TmS [Fm-3m] | SOGGA | computed VBM–CBM gap 0.00 eV
ordered GaAs0.375Sb0.625 [P1], neutral V_As center (site 1 of 3), vs. pure elements, 32 atoms/cell | HSE06 (remark: doubtful: it includes the strain energy of another functional's geometry) | formation energy 3.15 eV